Calculated properties

With RPBE//rev-vdW-DF2, we obtain for *AlH(CH₃)₂Cl → *AlH(CH₃)₂ + *Cl on Al₃Ti(110) (Al-terminated) an ETS − EIS, with the adsorbed reactant as initial state of 0.18 eV.

Calculations on the transition state of the gas-phase oxidative addition Mo(CO)5 + Si2H6 → Mo(SiH3)2(CO)5 (singlet path) with ωB97X-V yield a magnitude of the imaginary vibrational frequency of 144 cm-1 and a sum of Hirshfeld atomic charges Σq over the fragment from reactant 1 of -0.03 e.

With HSE06 on r2SCAN geometries, we obtain for an O atom (bonded to 2 In and 1 Zn; 3.85 Å from the defect) at an O vacancy holding two H (charge +2; as one H on metal and a hydroxyl; the missing O was bonded to 2 In and 2 Zn; nearest metals Zn at 1.9 Å, In at 2.2 Å, In at 2.2 Å, Zn at 2.6 Å and Zn at 3.5 Å) in amorphous mixed oxide of indium, gallium and zinc in the atomic proportions 2:1:1 (remark: such values missed their lab check; a learned potential made the glass) an oxygen-17 quadrupolar coupling C_Q of 6.07 MHz.

With DFT-r2SCAN, we obtain for a Ga atom (bonded to 4 O; 2.04 Å from the defect) at an O vacancy (charge 0; the missing O was bonded to 2 In, 1 Ga and 1 Zn; nearest metals In at 1.9 Å, Zn at 2.0 Å, Ga at 2.0 Å, In at 2.1 Å and Zn at 3.3 Å) in amorphous InGaZnO₄ (a-InGaZnO₄) (remark: such values missed their lab check; a learned potential made the glass) a C_Q (e²qQ/h) of ⁷¹Ga of 16.2 MHz and an electric field gradient asymmetry parameter of 0.38.

With RPA@PBEsol//r2SCAN+rVV10, we obtain for NH3 adsorbed on α-cristobalite SiO2(101) with 4.9 F per nm² (coverage 0.61 per nm², intact) (remark: not checked against measurements) an adsorption energy (negative if bound) of -0.24 eV.

Calculations on the initial uptake of (benzene)(1,3-cyclohexadiene)ruthenium after the inhibitor acetic acid (100 Pa; a full layer wherever it stays) on bare Ru(0001) vs. a-SiO₂ (4.1 OH/nm²) (P_prec = 10 Pa) with transition-state theory on r2SCAN+rVV10 (no better than guessing on published processes) (remark: this method missed its lab check on sticking probabilities; first steps on ideal surfaces, not a film's selectivity; one patch of a glass that a learned potential made; the limits are for a further step that takes 1 s or no time; the slab has a lower form; this approach missed its lab check on selectivity; uptake on Ru(0001) is rough; uptake on SiO2 may be too low) yield a minimum log10 ratio of the uptake rate on Ru(0001) to that on SiO₂ at 250 °C of -6.6 and an upper bound on log10 of the uptake-rate ratio, Ru(0001) to SiO₂, at 250 °C of -4.7.

With ωB97X-D3(BJ), we obtain for an intermediate of the gas-phase ligand exchange TiF4 + Al(CH3)2Cl → TiClF3 + Al(CH3)2F (singlet, with both the old and the new bonds) an entropy relative to the separated reactants at 298 K and 1 bar of -165.6 J/(mol K) and a sum of Hirshfeld atomic charges Σq over the fragment from reactant 1 of -0.09 e.

Calculations on the aqueous cleavage of the Ge-O bond of Ge(OGeH3)(OH)2-OGeH3 (a cluster model of GeO2) by HCl (3 further explicit waters, etchant at 1 mol/L, its parts already together, associative path) with ωB97M-V/SMD//B3LYP-D4 (remark: this method missed its lab check) yield an electronic energy change on forming the reactant complex from the isolated reactants of -54.8 kJ/mol, an electronic energy ΔE of transition state 1 (hydrogen transfer and Ge–Cl bond formation) referenced to the free reactants of -42.6 kJ/mol, a relative electronic energy of the adduct intermediate (separated reactants set to zero) of -53.4 kJ/mol, an electronic energy of TS2 (Ge-O bond cleavage) relative to the separated reactants of -41.9 kJ/mol and an Eel(product complex) − Eel(separated reactants) of -48.3 kJ/mol.

With PBEsol + Boltzmann transport, we obtain for C54-titanium disilicide (a shortest, b intermediate, c longest) (remark: the same calculation in r2SCAN missed its lab check) an a-axis phonon-limited resistivity at 295 K of 9.80 μΩ-cm, a ρph along the b axis at 295 K of 11.0 μΩ-cm, an electrical resistivity due to phonon scattering at 295 K, current along c of 11.2 μΩ-cm and a phonon-limited electrical resistivity at 295 K, averaged over directions of 10.6 μΩ-cm.

With LAK on r2SCAN geometries, we obtain for an O atom (bonded to 4 In; 2.76 Å from the defect) at interstitial H (charge -1; as a hydroxyl; nearest metals In at 2.5 Å, In at 2.6 Å, In at 2.7 Å, Zn at 2.8 Å and In at 2.8 Å) in amorphous mixed oxide of indium, gallium and zinc in the atomic proportions 3:1:1 (remark: such values missed their lab check; a learned potential made the glass; metals trap two of the electrons, and in HSE06 such forms are almost never as stable as charge +1; includes a lasting rearrangement of the glass) an oxygen-17 quadrupolar coupling C_Q of 1.82 MHz.

With r2SCAN ΔSCF on r2SCAN+rVV10 geometries, we obtain for an O atom (bonded to S, and to Si of the surface) of intact adsorbed SOCl2 on pristine p(2×2)-reconstructed Si(100) with buckled dimers (surface concentration Γ = 0.85 nm⁻²) (remark: not checked against measurements; at best metastable, as a reacted form is lower; a bond of the surface opens) an initial-state part of BE(O 1s) − BE(1s of S-bonded O in SOCl₂ gas) of 0.56 eV.

With rev-vdW-DF2//r2SCAN+rVV10, we obtain for the reaction Hf(NMe2)4 → C8H23HfN4* + H* (by C-H scission; Hf(NMe2)4 = tetrakis(dimethylamido)hafnium) at a full inhibitor layer of methoxytrimethylsilane (bound by SiMe3(OMe) → SiC4H11O* + ½ H2; 2.5 per nm²), less one molecule per cell, on bare Ru(0001) (1.57 nm² cell) (remark: not checked against measurements; no path to this product was searched; the inhibitors move aside, over an unknown barrier) a reaction energy before product desorption, relative to the separated reactants of -1.39 eV.

Calculations on gaseous SnMe(NH2) (name: amido(methyl)tin) with ωB97M-V without VV10//ωB97X-D3(BJ) yield a μ_tot of 0.46 D.

Calculations on H at the Cu(111)/Al-terminated wurtzite AlN(0001) coincidence interface (lowest-energy site, one solute atom per 0.72 nm², 13:9 surface unit cell match, twist angle 13.9°, AlN strain -2.2% and -2.2%) with DFT-r2SCAN (remark: an idealized interface, with no sites tried inside the AlN) yield a d_min(H-Cu) at the H solute of 1.67 Å, a d_min(H-Al) at the H solute of 2.14 Å, a Bader charge of the H solute of -0.40 e and an atomic volume of the H solute (Voronoi) of 8.4 Å³.

With DFT-r2SCAN, we obtain for an As-for-Hf substitution (As_Hf) in zircon-type hafnium(IV) silicate an arsenic Bader net charge at a total defect charge of +1 of 2.64 e, an arsenic Bader net charge at a total defect charge of -1 of 1.88 e, an arsenic Bader net charge at a total defect charge of -2 of 1.34 e and an arsenic Bader net charge at a total defect charge of -3 of 0.89 e.

Calculations on the reaction Cl* + H* → HCl(g) (recombinative desorption) at the two atoms of one dimer (Si-Cl and Si-H) on hydrogen-covered Si(001)-(2×1) surface, apart from the reaction site, with one phosphorus atom directly underneath that site (periodic surface cell, 2.36 nm²) with r2SCAN+rVV10 yield a TS distance between the Cl and H atoms that become bonded of 1.62 Å, a TS bond length of the Si–H bond that is cleaved of 1.71 Å, a TS bond length of the Si–Cl bond that is cleaved of 3.37 Å and a lower bound on the imaginary mode frequency at the first-order saddle point of 597 cm-1.

With ωB97M-V//r2SCAN+rVV10, we obtain for the reaction O-H* + Hf(NMe2)4 → O-Hf(NMe2)3* + HNMe2 (Hf(NMe2)4 = tetrakis(dimethylamido)hafnium) at a full inhibitor layer of hexamethyldisilazane (bound by SiMe3(NHSiMe3) + H* → SiC3H9* + SiC3H11N; 2.5 per nm²), less one molecule per cell, on amorphous HfO2 with 6.7 OH per nm² (1.19 nm² cell) (remark: not checked against measurements; one patch of a glass that a learned potential made) a reaction energy before product desorption, relative to the separated reactants of -1.91 eV.

Calculations on a free pair of neutral fluorine and tantalum atoms (collision treated classically, repulsive wall only, lowest state found, as a function of relative translational energy) with scalar-relativistic ωB97M-V (remark: not checked against measurements) yield a diffusion cross-section Q⁽¹⁾ at E = 100 eV of 2.90 Å², a diffusion cross-section Q⁽¹⁾ at E = 300 eV of 1.81 Å², a diffusion cross-section Q⁽¹⁾ at E = 1000 eV of 0.964 Å² and a diffusion cross-section Q⁽¹⁾ at E = 3000 eV of 0.476 Å².

With scalar-relativistic ωB97M-V, we obtain for an isolated pair of neutral Ag and Lu atoms (lowest electronic state found, classical scattering by the repulsive part of the potential, by centre-of-mass energy) (remark: not checked against measurements) a diffusion cross-section Q⁽¹⁾ at E = 100 eV of 5.02 Å², a diffusion cross-section Q⁽¹⁾ at E = 300 eV of 3.28 Å², a diffusion cross-section Q⁽¹⁾ at E = 1000 eV of 1.93 Å² and a diffusion cross-section Q⁽¹⁾ at E = 3000 eV of 1.10 Å².

With r2SCAN+rVV10, we obtain for B-doped wurtzite AlN (16.7% of cations replaced), dopants in full columns along [0001] (unstressed, Al₄₀B₈N₄₈ simulation cell, polarization switching of 48 f.u. along the lowest unconstrained path identified) (remark: not checked against measurements) a polarization reversal barrier of 90.1 meV per formula unit.

With ωB97M-V//ωB97X-D3(BJ), we obtain for the SbF⁻ + Cl dissociation channel of electron attachment to an isolated SbFCl molecule (remark: not checked against measurements) a thermochemical threshold at 0 K of 2.03 eV.

Calculations on a free pair of neutral germanium and bromine atoms (lowest-lying state found, unrestricted orbitals) with scalar-relativistic r2SCAN yield a ⟨S²⟩(R = 0.25 Å) of 0.75, a ⟨S²⟩(R = 0.3 Å) of 0.75, a ⟨S²⟩(R = 0.35 Å) of 0.75, a ⟨S²⟩(R = 0.4 Å) of 0.75, a ⟨S²⟩(R = 0.45 Å) of 0.75 and a ⟨S²⟩(R = 0.5 Å) of 0.75.

Calculations on non-polar orthorhombic (Pbcn) Hf0.5Zr0.5O2 with S on 3.12% of the anion sites (zero stress, one Hf₁₆Zr₁₆O₆₂S₂ special quasirandom structure (SQS)) with DFT-r2SCAN (remark: not checked against measurements) yield a pseudocubic lattice parameter, shortest axis of 4.991 Å, a length of the middle pseudocubic axis of 5.249 Å and a longest edge of the pseudocubic cell of 5.745 Å.

Calculations on the gas-phase ligand exchange Ni(CH2CHCH2)Cp + SiH2Cl2 → NiCpCl + SiH2ClCH2CHCH2 with ωB97X-D3(BJ) yield an entropy change from separated reactants to the triplet-path TS at 298 K and 1 bar of -159.1 J/(mol K) and a zero-point correction to the triplet barrier height measured from the separated reactants of 0.0 kJ/mol.

Calculations on monoclinic (P21/c) Hf0.5Zr0.5O2 with Mg on 3.12% of the cation sites and compensating vacancies on 1.56% of the O sites (clamped to the polar phase's (001) plane at +3% biaxial strain, in its own lowest orientation, one quasi-random Zr16Hf15MgO63 cell) with DFT-r2SCAN (remark: not checked against measurements) yield a tr(ε^S)/3 (static, relative) of 19.1, a static out-of-plane κ at fixed strain, long and twofold axes in the film plane of 20.8, a mean optical dielectric constant of 4.62, a lowest principal static κ at fixed strain of 16.4, an intermediate principal static dielectric constant at constant strain of 20.1 and a maximum principal value of the clamped static dielectric tensor (constant strain) of 21.0.

Calculations on a Ga atom (neighbours O at 1.83, 1.89 and 1.95 Å; nearest metal Ga at 2.91 Å; 1.92 Å from the defect) with the most spin in its sphere at an O vacancy holding one H (charge 0; as H on metal; the missing O was bonded to 2 Ga; nearest metals Ga at 1.6 Å, Ga at 1.9 Å, Ga at 2.6 Å, In at 3.2 Å and Ga at 3.5 Å) in a-InGaO (In:Ga = 1:2) with DFT-r2SCAN (remark: not checked against measurements; a learned potential made the glass; it may ionize in a larger cell; this method's Ga and In couplings were 30 to 70% too small in two measured radicals; the isotropic part lacks core polarization; this form is never the stable one in HSE06) yield an isotropic component of the ⁶⁹Ga hyperfine coupling tensor of 3747 MHz, a principal hyperfine parameter Aii(⁶⁹Ga), smallest by absolute value of 3663 MHz, a ⁶⁹Ga hyperfine principal value (intermediate in magnitude) of 3665 MHz and a principal ⁶⁹Ga hyperfine coupling constant of largest magnitude of 3912 MHz.

Calculations on gaseous Ru(C6H6)(cod)⁺ (doublet, cation of: (benzene)(1,5-cyclooctadiene)ruthenium) with ωB97X-D3(BJ) yield a stockholder (Hirshfeld) charge on Ru of 0.41 e, a Hirshfeld charge on the benzene ligand of 0.36 e, a Hirshfeld charge on the 1,5-cyclooctadiene ligand of 0.23 e, a Hirshfeld Nα − Nβ for the Ru atom of 0.72, a Hirshfeld spin population on the benzene ligand of 0.10 and a Hirshfeld spin population on the 1,5-cyclooctadiene ligand of 0.18.

With HSE06-D3(BJ)//r2SCAN+rVV10, we obtain for HfCl4 adsorbed on a full inhibitor layer of acetic acid (bound by AcOH + OH* → C2H3O2* + H2O; 5.7 per nm²), less one molecule per cell, on wz-CoO(0001) with 5.7 bridging OH nm⁻², as a model of the native oxide on cobalt (simulation cell cross-section 1.40 nm²) (remark: not checked against measurements; includes a rearrangement of the surface) a non-dissociative adsorption energy (negative if bound) of -2.21 eV.

Calculations on the reaction Si-H + CH3OH → Si-OCH3 + H2 of one molecule with one Si-H bond in SiN:H (amorphous, H content 20 at.%, model Si₄₄N₆₂H₂₆) (evaluated at one typical 1.47 Å bond, with the attacked Si centre forming one Si–H bond (1.47 Å) and three Si–N bonds (1.70, 1.73, 1.78 Å), and the displaced H linked to 1 Si) with r2SCAN+rVV10 (remark: this method missed its lab check on reaction energies; the glass is a bond-switching model) yield a net reaction energy (zero at infinitely separated molecule and glass, byproduct evolved as free gas, exothermic negative) of -0.71 eV.

With r2SCAN+rVV10, we obtain for tetragonal (P4mm) BaTiO₃(001) sandwiched between short-circuited Pt(001) electrodes (25 cation planes thick, ending in TiO2, fcc Pt strained to fit the film, abrupt single-domain model, planes counted from the interface that the polarization points away from) (remark: not checked against measurements) a polar cation–anion offset (out of plane, cation plane no. 1) of 0.03 Å, a polar cation–anion offset (out of plane, cation plane no. 2) of 0.11 Å, a polar cation–anion offset (out of plane, cation plane no. 3) of 0.12 Å, a polar cation–anion offset (out of plane, cation plane no. 4) of 0.10 Å, a polar cation–anion offset (out of plane, cation plane no. 5) of 0.12 Å and a polar cation–anion offset (out of plane, cation plane no. 6) of 0.10 Å.

Calculations on one F atom replacing one O atom in amorphous In-Zn oxide (In:Zn atomic ratio 5:1) (at an O site with original In–O bond lengths of 2.04, 2.06 and 2.08 Å, EF at the CBM, referenced to ½F₂ and ½O₂) with HSE06 (relaxed in HSE06) (remark: a learned potential made the glass; not checked against measurements; one site in one model; the ion has left its site, so it's more like an interstitial near a neutral vacancy) yield an E_f (q = -1) of -0.10 eV.

With DFT-r2SCAN, we obtain for the vacancy–In complex (Vac_N–In_Ga) in wurtzite gallium mononitride in P6₃mc (net spin moment: 0 μB for charge +1, 1 μB for charge 0) (remark: one charge would lose its carrier to a band; this method missed its lab check) a charge-state transition level (+/0) referenced to the VBM of 2.39 eV and a charge-state transition level (+/0) under the CBM of -0.03 eV.